Simulation summary

Calculations on an As dangling bond (backed by one As, one Ga and one In) near the interface of Al2O3 on As-terminated In0.5Ga0.5As(001) (1.3 Å into the In0.5Ga0.5As from interface 1, the upper As-terminated (001) face of In0.5Ga0.5As against Al2O3, total charge +1, reaction: As-H + H on an anion → bare As + H2) with HISS + transition-state theory with a kT/h prefactor (remark: one path at one site in one model; a lower spin state wasn't relaxed; not checked against measurements) yield a log10(k<sub>reverse</sub> [s⁻¹]) at 125 °C, incl. ZPE of -4.1 and a log10(k<sub>reverse</sub> [s⁻¹]) at 400 °C, incl. ZPE of 3.1.